DFT results

With r2SCAN + SOC, we obtain for ordered SnSe₀.₅S₁.₅ in Cm, #8 a valence spin splitting of 0.00 meV, a valence spin splitting coefficient α of 0.07 eV Å and a conduction spin splitting of 4 meV.